Relaxed structures from a DFT study of interstitial Zn at the As core of the 90° Shockley partial in AlAs (F-43m)

They can include metastable forms and reference structures, such as a clean host or a free molecule. Learned potentials proposed many of the starting structures, and made any amorphous part.

The host after the guest has left (288 Al and 288 As atoms), relaxed in r2SCAN:
576
Lattice="19.6482 -19.728 0.0167 22.0094 19.728 -0.0284 0 0 16.0645" pbc="T T T"
Al 22.707 -16.025 0.011
As 22.609 -13.566 0.008
As 10.972 -10.263 0.009
As 17.972 -10.285 0.006
As 24.88 -10.257 0.005
Al 20.297 -9.462 0.007
As 20.348 -7 0.012
As 27.21 -7.027 0.015
Al 29.528 -6.299 0.031
Al 22.67 -6.169 0.015
Al 8.623 -6.109 0.004
As 36.376 -3.799 0.025
As 15.854 -3.709 -0.001
As 22.799 -3.709 0.025
As 8.544 -3.643 0.006
Al 18.219 -2.894 0.008
Al 25.123 -2.873 0.035
As 18.554 -0.445 0.004
As 25.394 -0.417 0.049
Al 7.989 0.445 0.045
Al 20.884 0.405 0.008
As 21.156 2.856 0.005
As 28.164 2.855 0
Al 16.645 3.739 -0.003
Al 23.482 3.704 0.006
Al 37.783 3.689 0.002
As 16.717 6.181 -0.007
As 23.611 6.161 -0.003
Al 19.029 6.968 -0.001
Al 25.934 7.003 -0.008
Al 32.952 6.974 -0.014
As 19.07 9.413 -0.005
As 25.992 9.465 -0.016
Al 14.462 10.239 -0.009
Al 21.375 10.24 -0.019
As 14.467 12.685 -0.018
Al 16.767 13.479 -0.003
As 29.551 -3.885 0.073
As 3.511 -0.412 0.059
Al 27.709 0.42 0.124
As 35.453 2.832 0.084
Al 36.155 0.437 0.23
Al 14.053 0.627 0.167
Al 11.506 0.65 1.537
Al 31.09 0.408 1.844
As 12.257 -3.601 1.869
As 33.033 -3.641 1.917
Al 39.461 0.382 1.861
As 10.934 2.989 1.934
As 20.135 15.913 1.923
As 16.928 -16.914 2.035
Al 19.242 -16.044 2.026
As 19.139 -13.585 2.017
As 26.056 -13.498 1.995
Al 14.439 -12.796 2.016
Al 21.454 -12.75 2.017
As 14.461 -10.307 2.011
As 21.441 -10.289 2.015
As 28.356 -10.228 2.003
Al 16.798 -9.477 2.016
Al 30.676 -9.453 2.019
Al 9.812 -9.397 2.017
Al 23.75 -9.446 2.019
As 16.856 -7.003 2.022
As 23.801 -6.99 2.023
As 30.712 -7.007 2.033
As 9.838 -6.903 2.012
Al 19.196 -6.184 2.021
Al 26.114 -6.168 2.025
Al 12.193 -6.092 1.953
Al 32.999 -6.142 1.975
As 5.061 -3.661 2.013
As 19.33 -3.719 2.032
As 26.224 -3.71 2.041
Al 14.686 -2.86 1.986
Al 21.672 -2.88 2.032
Al 7.379 -2.781 2.05
As 21.95 -0.425 2.042
Al 17.49 0.404 2.021
Al 24.278 0.435 2.048
As 31.675 2.816 1.95
As 4.213 2.879 1.999
As 17.724 2.857 2.006
As 24.628 2.881 2.011
Al 34.095 3.603 2.029
Al 20.039 3.685 2.016
Al 26.981 3.715 1.997
Al 6.47 3.783 1.969
Al 13.213 3.823 2.003
As 20.158 6.139 2.009
As 34.098 6.097 1.995
As 27.096 6.178 1.994
As 13.273 6.251 2.001
Al 15.589 6.992 2.005
Al 22.47 6.979 2.007
Al 29.441 6.989 1.963
Al 8.703 7.057 1.964
As 15.608 9.433 1.997
As 22.525 9.436 1.997
As 29.494 9.471 1.976
Al 17.92 10.215 2
Al 24.836 10.286 1.994
As 17.909 12.655 1.999
As 24.829 12.749 1.986
Al 20.207 13.472 1.966
Al 27.144 13.601 1.986
Al 22.391 16.814 1.96
As 22.106 19.272 1.951
Al 35.395 -2.999 2.105
Al 28.536 -2.902 2.057
As 15.169 -0.429 2.06
As 28.795 -0.442 2.113
Al 4.674 0.438 2.052
As 7.067 -0.327 2.17
As 35.983 -0.605 2.518
As 38.242 -0.647 3.699
As 11.803 -0.409 3.748
As 32.324 -0.418 3.849
Al 11.19 -2.798 3.936
Al 18.985 16.656 3.934
As 20.414 -16.87 4.024
Al 22.715 -16.02 4.027
As 15.59 -13.683 4.017
As 22.613 -13.562 4.022
Al 17.927 -12.811 4.018
Al 24.913 -12.713 4.018
As 10.967 -10.267 4.022
As 17.947 -10.335 4.019
As 24.904 -10.256 4.02
Al 20.274 -9.488 4.021
Al 13.302 -9.433 4.012
Al 27.211 -9.424 4.013
As 20.341 -7.022 4.024
As 27.261 -6.97 4.024
As 13.338 -6.936 3.994
Al 22.661 -6.172 4.027
Al 29.576 -6.164 4.027
Al 15.696 -6.149 4.026
Al 8.685 -6.012 4.026
As 15.797 -3.673 4.038
As 22.799 -3.713 4.035
As 29.689 -3.707 4.038
As 8.716 -3.492 4.035
Al 3.82 -2.871 4.012
Al 18.182 -2.88 4.035
Al 25.118 -2.864 4.042
Al 31.995 -2.867 3.984
As 3.468 -0.42 4.009
As 25.389 -0.409 4.047
Al 1.138 0.408 3.997
As 14.303 2.878 3.982
As 21.165 2.857 4.026
As 28.104 2.888 4.018
As 7.54 3.027 4.002
Al 37.629 3.547 3.998
Al 16.609 3.685 4.017
Al 23.493 3.707 4.025
Al 30.477 3.69 3.966
Al 9.828 3.821 3.987
As 16.708 6.138 4.007
As 23.623 6.167 4.016
As 30.582 6.16 3.98
As 9.839 6.26 3.965
Al 12.139 7.039 4.012
Al 19.018 6.951 4.019
Al 25.948 7.011 4.008
Al 32.93 6.972 3.999
As 19.058 9.401 4.013
As 12.147 9.472 4.014
As 26.012 9.479 4.001
Al 14.452 10.248 3.992
Al 21.365 10.232 4.006
Al 28.341 10.328 3.988
As 14.445 12.693 3.968
As 21.347 12.683 3.992
As 28.363 12.814 3.987
Al 16.769 13.39 4.035
Al 23.642 13.539 3.993
As 23.539 15.996 3.981
As 36.383 -3.929 4.107
As 18.502 -0.428 4.082
Al 14.083 0.416 4.081
Al 20.848 0.408 4.062
Al 27.703 0.448 4.085
As 35.192 2.801 4.085
Al 34.678 0.385 4.303
Al 8.037 0.633 4.28
Al 10.344 0.628 5.412
Al 39.147 0.311 5.914
Al 31.172 0.435 5.861
As 10.962 2.958 5.949
As 21.931 19.281 5.912
Al 19.187 -16.085 6.017
As 19.108 -13.618 6.024
As 26.048 -13.503 6.038
Al 14.425 -12.813 6.026
Al 21.43 -12.767 6.026
As 14.459 -10.321 6.014
As 21.432 -10.301 6.027
As 28.345 -10.235 6.018
Al 16.794 -9.49 6.023
Al 9.813 -9.401 6.031
Al 23.745 -9.446 6.022
Al 30.654 -9.444 6.032
As 16.862 -7.017 6.02
As 23.806 -6.986 6.03
As 30.684 -6.999 6.034
As 9.84 -6.908 6.03
Al 19.199 -6.189 6.029
Al 32.994 -6.224 6.009
Al 12.191 -6.08 6.02
Al 26.122 -6.15 6.027
As 33.039 -3.776 5.988
As 5.023 -3.701 6.011
As 19.34 -3.726 6.031
As 26.251 -3.691 6.035
As 12.254 -3.586 6.025
Al 21.681 -2.883 6.042
Al 28.567 -2.859 6.029
Al 7.328 -2.805 6.028
As 28.847 -0.404 6.048
As 38.859 2.769 5.985
As 4.197 2.88 6.02
As 17.722 2.853 6.029
As 24.627 2.882 6.039
As 31.607 2.87 5.991
Al 20.041 3.676 6.036
Al 26.968 3.725 6.036
Al 6.462 3.776 6.034
Al 13.246 3.751 5.998
As 20.159 6.134 6.029
As 34.072 6.136 6.031
As 13.272 6.197 6.003
As 27.094 6.186 6.023
Al 8.698 7.046 5.984
Al 15.579 6.977 6.008
Al 22.473 6.97 6.028
Al 29.433 7.008 6.001
As 15.603 9.42 5.992
As 22.52 9.428 6.019
As 29.491 9.483 6
Al 17.918 10.196 6.032
Al 24.833 10.27 6.013
As 24.813 12.73 6.002
Al 20.191 13.481 6.004
Al 27.126 13.572 5.992
As 20.1 15.926 5.99
Al 22.351 16.834 5.976
Al 35.335 -3 6.121
Al 14.666 -2.812 6.069
As 6.749 -0.406 6.103
As 21.995 -0.432 6.05
Al 4.474 0.419 6.059
Al 17.366 0.408 6.102
Al 24.314 0.432 6.063
Al 33.999 3.662 6.066
As 17.906 12.631 6.052
As 14.983 -0.361 6.206
As 35.674 -0.599 6.335
As 10.217 -0.407 7.686
Al 10.843 -2.79 7.935
As 38.164 -0.571 7.931
As 32.186 -0.455 7.873
As 20.386 -16.883 8.016
Al 22.685 -16.031 8.03
As 15.584 -13.694 8.029
As 22.601 -13.569 8.031
Al 17.921 -12.815 8.031
Al 24.891 -12.691 8.028
As 17.945 -10.333 8.032
As 24.89 -10.241 8.031
Al 13.312 -9.454 8.023
Al 20.275 -9.485 8.034
Al 27.2 -9.423 8.022
As 13.37 -6.974 8.003
As 20.344 -7.016 8.039
As 27.246 -6.971 8.033
Al 15.721 -6.17 8.029
Al 22.669 -6.17 8.04
Al 29.558 -6.171 8.035
Al 8.614 -6.124 8.04
As 8.528 -3.666 8.041
As 15.86 -3.709 8.03
As 22.814 -3.707 8.049
As 29.647 -3.714 8.037
Al 3.822 -2.861 8.023
Al 18.223 -2.887 8.046
Al 25.143 -2.861 8.046
Al 31.952 -2.916 7.982
As 18.591 -0.443 8.047
Al 1.044 0.385 7.998
As 7.608 2.89 8.007
As 21.175 2.857 8.05
As 14.384 3.017 8.02
Al 37.613 3.524 8.004
Al 30.479 3.712 8.019
Al 9.855 3.792 7.958
Al 16.668 3.76 8.033
As 9.833 6.235 7.982
As 16.736 6.2 8.023
As 23.621 6.154 8.042
As 30.582 6.178 8.021
Al 12.136 7.014 8.008
Al 19.042 6.978 8.038
Al 25.945 6.989 8.044
Al 32.931 6.985 8.047
As 19.074 9.42 8.042
As 12.141 9.453 8.013
As 25.994 9.451 8.026
Al 14.46 10.202 8.004
Al 21.373 10.254 8.027
Al 28.316 10.289 8.017
As 14.461 12.633 7.987
As 21.347 12.705 8.023
As 28.304 12.752 8.006
Al 23.642 13.558 8.007
As 23.532 16.016 7.992
Al 18.961 16.762 8
As 10.967 -10.256 8.051
As 36.363 -3.868 8.141
As 3.408 -0.419 8.079
As 25.444 -0.407 8.068
Al 7.927 0.415 8.066
Al 20.918 0.404 8.067
Al 27.773 0.446 8.073
As 35.177 2.752 8.064
As 28.117 2.891 8.054
Al 23.503 3.695 8.059
Al 16.754 13.431 8.064
Al 34.492 0.345 8.203
Al 13.96 0.619 8.29
Al 11.636 0.619 9.392
As 12.267 -3.584 9.886
Al 31.169 0.433 9.871
Al 39.247 0.373 9.94
As 16.899 -16.901 10.019
Al 19.222 -16.055 10.02
As 19.132 -13.592 10.033
As 26.044 -13.511 10.018
Al 14.445 -12.795 10.04
Al 21.448 -12.752 10.037
As 14.467 -10.305 10.035
As 21.442 -10.289 10.041
As 28.327 -10.246 10.026
Al 16.803 -9.474 10.04
Al 30.639 -9.479 10.036
Al 23.751 -9.441 10.044
As 16.865 -7 10.048
As 23.809 -6.983 10.047
As 30.646 -7.042 10.041
As 9.845 -6.899 10.046
Al 32.964 -6.335 10.01
Al 19.206 -6.178 10.049
Al 26.123 -6.153 10.045
Al 12.198 -6.073 9.978
As 32.958 -3.919 9.966
As 5.049 -3.664 10.033
Al 14.707 -2.831 10.016
As 4.199 2.873 10.013
As 10.942 2.942 9.953
As 17.743 2.862 10.04
As 31.674 2.851 10.011
Al 6.458 3.768 9.985
Al 13.206 3.809 9.996
As 20.165 6.143 10.047
As 13.275 6.242 10.028
Al 8.688 7.042 9.985
Al 15.588 6.989 10.031
Al 22.474 6.982 10.045
Al 29.446 7 10.048
As 15.607 9.428 10.026
As 22.526 9.439 10.035
As 29.498 9.478 10.03
Al 17.915 10.217 10.05
Al 24.836 10.287 10.03
As 24.825 12.75 10.015
Al 20.182 13.512 10.031
Al 27.139 13.6 10.014
As 20.085 15.963 10.029
Al 22.35 16.838 10.001
As 21.964 19.286 9.987
Al 9.817 -9.391 10.062
As 19.353 -3.712 10.061
As 26.252 -3.694 10.054
Al 35.199 -3.066 10.14
Al 21.7 -2.872 10.063
Al 28.568 -2.878 10.051
Al 7.367 -2.785 10.075
As 15.264 -0.431 10.087
As 22.039 -0.421 10.095
As 28.878 -0.421 10.092
Al 4.635 0.429 10.055
Al 17.536 0.402 10.069
Al 24.401 0.418 10.118
As 24.654 2.873 10.077
Al 34.093 3.616 10.081
Al 20.049 3.689 10.056
Al 27.006 3.697 10.09
As 34.105 6.107 10.057
As 27.109 6.165 10.059
As 17.9 12.658 10.072
As 7.021 -0.337 10.199
As 34.716 -0.643 10.503
As 32.491 -0.63 11.626
As 11.79 -0.392 11.699
As 20.411 -16.86 12.03
Al 22.715 -16.022 12.043
As 15.659 -13.582 12.045
As 22.613 -13.563 12.045
Al 17.984 -12.757 12.045
Al 24.912 -12.72 12.042
As 17.976 -10.291 12.046
As 24.896 -10.263 12.048
Al 20.299 -9.462 12.049
Al 13.314 -9.418 12.037
Al 27.201 -9.439 12.041
As 13.346 -6.924 12.017
Al 31.944 -3.037 11.97
Al 3.824 -2.866 12.032
Al 11.204 -2.769 11.95
As 38.265 -0.456 12.013
As 3.48 -0.414 12.033
Al 1.147 0.418 11.985
Al 14.076 0.401 12.04
As 14.297 2.871 11.991
As 7.536 3.023 12.021
Al 16.598 3.687 12.032
Al 37.763 3.681 12.017
Al 9.828 3.816 11.966
As 16.702 6.143 12.039
As 9.836 6.256 11.985
Al 12.136 7.038 12.025
Al 19.013 6.951 12.05
As 12.145 9.471 12.031
As 26.015 9.482 12.035
Al 14.463 10.223 12.034
Al 21.361 10.243 12.039
Al 28.341 10.34 12.029
As 14.457 12.657 12.025
As 21.348 12.698 12.029
As 28.367 12.824 12.017
Al 23.643 13.552 12.019
As 23.542 16.01 12
Al 18.929 16.81 12.028
As 10.981 -10.259 12.065
As 20.36 -6.999 12.053
As 27.238 -6.987 12.054
Al 22.681 -6.158 12.056
Al 29.551 -6.198 12.054
Al 15.707 -6.144 12.053
Al 8.689 -6.002 12.052
As 15.812 -3.674 12.063
As 22.834 -3.697 12.065
As 29.617 -3.736 12.074
As 8.726 -3.485 12.054
Al 18.198 -2.874 12.062
Al 25.166 -2.859 12.073
As 18.555 -0.428 12.119
As 25.58 -0.412 12.146
Al 20.893 0.406 12.095
As 35.432 2.831 12.073
As 21.171 2.858 12.065
As 28.21 2.88 12.114
Al 23.496 3.707 12.068
Al 30.6 3.668 12.058
As 30.623 6.147 12.053
As 23.625 6.166 12.051
Al 25.949 7.013 12.052
Al 32.967 6.98 12.062
As 19.06 9.401 12.052
Al 16.75 13.472 12.076
As 36.33 -3.808 12.153
Al 27.968 0.435 12.174
Al 35.972 0.406 12.319
Al 8.048 0.63 12.28
Al 10.375 0.646 13.375
Al 39.456 0.435 13.944
Al 32.674 0.459 13.853
As 14.487 -10.265 14.045
As 28.335 -10.252 14.048
Al 32.97 -6.281 14.049
Al 12.195 -6.082 14.045
As 32.958 -3.845 14.024
As 5.039 -3.687 14.033
As 12.255 -3.589 14.044
Al 7.347 -2.805 14.044
As 31.933 2.84 14.005
As 4.195 2.882 14.048
As 10.944 2.974 13.957
Al 13.224 3.761 13.982
As 13.268 6.207 14.028
Al 8.696 7.033 14.006
Al 15.578 6.983 14.042
Al 29.442 7.006 14.038
As 15.605 9.428 14.048
As 22.523 9.427 14.04
As 29.495 9.484 14.035
Al 24.832 10.28 14.037
As 24.823 12.739 14.023
Al 20.198 13.517 14.031
Al 27.135 13.585 14.019
As 20.119 15.974 14.007
Al 22.39 16.842 14.01
As 22.122 19.304 13.994
As 16.949 -16.859 14.057
Al 19.265 -16.028 14.052
As 19.154 -13.569 14.058
As 26.045 -13.509 14.067
Al 14.498 -12.739 14.059
Al 21.466 -12.744 14.058
As 21.444 -10.284 14.06
Al 16.823 -9.457 14.055
Al 30.647 -9.473 14.054
Al 9.816 -9.392 14.064
Al 23.751 -9.449 14.056
As 16.876 -6.991 14.052
As 23.794 -6.995 14.066
As 30.658 -7.037 14.063
As 9.842 -6.9 14.059
Al 19.214 -6.175 14.061
Al 26.107 -6.192 14.069
As 19.354 -3.716 14.061
As 26.204 -3.739 14.09
Al 28.524 -3.006 14.135
Al 21.698 -2.878 14.07
Al 35.185 -2.931 14.143
Al 14.665 -2.837 14.09
As 6.814 -0.397 14.144
As 22.027 -0.429 14.081
Al 4.521 0.428 14.081
Al 17.376 0.408 14.106
Al 24.351 0.432 14.087
As 17.701 2.855 14.053
As 24.642 2.883 14.072
Al 20.025 3.677 14.061
Al 26.99 3.714 14.083
Al 34.275 3.685 14.092
Al 6.463 3.773 14.053
As 20.151 6.132 14.056
As 27.102 6.179 14.057
As 34.18 6.156 14.065
Al 22.464 6.972 14.052
Al 17.916 10.218 14.056
As 17.912 12.664 14.064
As 14.981 -0.379 14.178
As 28.96 -0.585 14.341
As 34.922 -0.461 14.385
As 31.231 -0.584 15.505
As 10.356 -0.377 15.718
As 38.413 -0.461 15.923
As 13.368 -6.971 16.037
Al 31.772 -2.99 15.953
Al 10.874 -2.803 15.971
As 7.611 2.905 16.043
As 14.32 3.027 16.046
Al 30.575 3.628 15.989
Al 9.853 3.81 15.97
As 30.611 6.12 16.016
As 9.838 6.249 16.017
Al 12.143 7.025 16.039
As 12.15 9.467 16.048
Al 28.316 10.304 16.041
As 21.367 12.689 16.026
As 28.31 12.77 16.035
Al 23.66 13.551 16.034
As 23.57 16.009 16.016
Al 18.982 16.8 16.007
As 20.408 -16.864 16.074
As 15.664 -13.574 16.073
Al 17.989 -12.75 16.071
Al 24.896 -12.7 16.065
Al 27.189 -9.464 16.062
Al 13.315 -9.449 16.059
Al 15.721 -6.173 16.064
Al 3.857 -2.861 16.057
Al 1.186 0.421 16.055
